First-principles data

| formula | case | method | remark | result |
|---|---|---|---|---|
| a-Si3N4 surface bearing 4.3 NH2 groups and 4.3 NH groups per nm² | reaction N-H* + HfCl4 → N-HfCl3* + HCl at a full inhibitor layer of pivalic acid (bound by tBuCOOH + NH2* → C5H9O2* + NH3; 3.4 per nm²), less one molecule per cell,, A = 1.16 nm² per cell | ωB97M-V//r²SCAN+rVV10 | not checked against measurements; its edge-sharing tetrahedra may be unusually reactive; one patch of a glass that a learned potential made; the slab has a lower form | reaction energy from the separated reactants to the separated products 0.18 eV |
| the gas-phase dissociation SiMe3(NEt2) → SiMe3 + NEt2 | - | r²SCAN-D4//ωB97X-D3(BJ) | not checked against measurements | bond dissociation energy at 0 K 3.65 eV |